First-principles data

[r²SCAN+rVV10//rev-vdW-DF2] sublimation 1/2 Ga2(NHtBu)2H4(s) → GaC4H12N(g), molecular crystal, space group Pccn, 4 formula units per primitive cell (remark: the same calculation in rev-vdW-DF2 missed its lab check on differences between like compounds): static sublimation energy (no vibrations) = 151.2 kJ/mol, sublimation enthalpy at 298 K (estimated as the static energy minus 2RT) = 146.2 kJ/mol
[r²SCAN-D4//rev-vdW-DF2] solid Si6O7Cl10 (SMILES Cl[Si]1(Cl)O[Si](Cl)(Cl)O[Si]2(Cl)O[Si](Cl)(Cl)O[Si](Cl)(Cl)O[Si](Cl)(O1)O2), molecular crystal, space group P21/m, 2 formula units per primitive cell (remark: the same calculation in rev-vdW-DF2 missed its lab check on differences between like compounds): static sublimation energy (no vibrations) = 138.5 kJ/mol, sublimation enthalpy at 298 K (estimated as the static energy minus 2RT) = 133.6 kJ/mol, D4 dispersion part of the static sublimation energy = 100.4 kJ/mol
[r²SCAN-D4//rev-vdW-DF2] solid Mo(iPr-amd)(C5Me5)(CO)2, molecular solid, orthorhombic Pnma, 4 formula units per unit cell (remark: the same calculation in rev-vdW-DF2 missed its lab check on differences between like compounds): static sublimation energy (no vibrations) = 113.5 kJ/mol, sublimation enthalpy at 298 K (estimated as the static energy minus 2RT) = 108.6 kJ/mol, D4 dispersion part of the static sublimation energy = 75.7 kJ/mol
[r²SCAN-D4//rev-vdW-DF2] the sublimation Nb2Br10(s) → Nb2Br10(g), molecular crystal, space group P-1, 1 formula unit per primitive cell (remark: the same calculation in rev-vdW-DF2 missed its lab check on differences between like compounds): static sublimation energy (no vibrations) = 120.1 kJ/mol, sublimation enthalpy at 298 K = 115.2 kJ/mol, D4 dispersion part of the static sublimation energy = 76.6 kJ/mol
[r²SCAN-D4//rev-vdW-DF2] sublimation Zn2(C9H18NS2)4(s) → Zn2(C9H18NS2)4(g) (C9H18NS2 has SMILES CCCCN(CCCC)C(=S)[S-]), P21/c molecular crystal, primitive cell of 4 formula units, disorder represented by an ordered model (remark: the same calculation in rev-vdW-DF2 missed its lab check on differences between like compounds): static sublimation energy (no vibrations) = 281.5 kJ/mol, sublimation enthalpy at 298 K (estimated as the static energy minus 2RT) = 276.5 kJ/mol, D4 dispersion part of the static sublimation energy = 174.6 kJ/mol
[PBE0-D4//rev-vdW-DF2] solid C3H9NOSi (SMILES CC(C)=NO[SiH3]), molecular crystal, space group P21/c, 4 formula units per primitive cell (remark: the same calculation in rev-vdW-DF2 missed its lab check on differences between like compounds): static sublimation energy (no vibrations) = 60.6 kJ/mol, sublimation enthalpy at 298 K = 54.9 kJ/mol, D4 dispersion part of the static sublimation energy = 57.0 kJ/mol
[PBE0-D4//rev-vdW-DF2] solid Ti(C6H10NO2)2(OtBu)2 (C6H10NO2 has SMILES CC([O-])=CC(=O)N(C)C), crystalline molecular solid, C2/c symmetry, primitive-cell Z = 2 (remark: the same calculation in rev-vdW-DF2 missed its lab check on differences between like compounds): static sublimation energy (no vibrations) = 130.8 kJ/mol, sublimation enthalpy at 298 K (estimated as the static energy minus 2RT) = 125.8 kJ/mol, D4 dispersion part of the static sublimation energy = 140.9 kJ/mol
[r²SCAN-D4//rev-vdW-DF2] solid Ru(C14H24OSi2)(CO)3 (C14H24OSi2 has SMILES C[Si](C)(C)C1=C2CCCC2=C([Si](C)(C)C)C1=O), molecular P212121 phase with a 4-formula-unit primitive cell (remark: the same calculation in rev-vdW-DF2 missed its lab check on differences between like compounds): static sublimation energy (no vibrations) = 108.4 kJ/mol, sublimation enthalpy at 298 K (estimated as the static energy minus 2RT) = 103.4 kJ/mol, D4 dispersion part of the static sublimation energy = 72.9 kJ/mol
[rev-vdW-DF2] solid Al(thf)Cl3, molecular crystal, space group P21, hypothetical packing copied from the Ga analogue (remark: this method missed its lab check on differences between like compounds; this functional's sublimation energies depend on the pseudopotentials): static sublimation energy (no vibrations) = 105.0 kJ/mol, sublimation enthalpy at 298 K = 100.4 kJ/mol, energy to separate the crystal into unrelaxed molecules = 114.4 kJ/mol, energy change of a free molecule on relaxing from its shape in the crystal = -9.4 kJ/mol
[rev-vdW-DF2] sublimation 1/4 Zn4(dmae)4(Me)4(s) → ZnC5H13NO(g), crystalline molecular solid, P42/n symmetry, primitive-cell Z = 2 (remark: this method missed its lab check on differences between like compounds; this functional's sublimation energies depend on the pseudopotentials): static sublimation energy (no vibrations) = 125.3 kJ/mol, sublimation enthalpy at 298 K = 120.6 kJ/mol
[rev-vdW-DF2] solid Y(C8H17N2)3 (C8H17N2 has SMILES CC[N-]C(C)=NC(C)(C)C), P21/c molecular solid, 4 f.u. in each primitive cell, hypothetical packing borrowed from the analogous gadolinium compound (remark: this method missed its lab check on differences between like compounds; this functional's sublimation energies depend on the pseudopotentials): static sublimation energy (no vibrations) = 154.0 kJ/mol, sublimation enthalpy at 298 K (estimated as the static energy minus 2RT) = 149.1 kJ/mol, energy to separate the crystal into unrelaxed molecules = 162.0 kJ/mol, energy change of a free molecule on relaxing from its shape in the crystal = -7.9 kJ/mol
[rev-vdW-DF2] solid Hf(C5H5)2(OMe)Cl, molecular crystal, space group Pbca, 8 formula units per primitive cell, hypothetical packing copied from the Ti analogue (remark: this method missed its lab check on differences between like compounds; this functional's sublimation energies depend on the pseudopotentials): static sublimation energy (no vibrations) = 112.8 kJ/mol, sublimation enthalpy at 298 K (estimated as the static energy minus 2RT) = 107.8 kJ/mol, energy to separate the crystal into unrelaxed molecules = 117.4 kJ/mol, energy change of a free molecule on relaxing from its shape in the crystal = -4.6 kJ/mol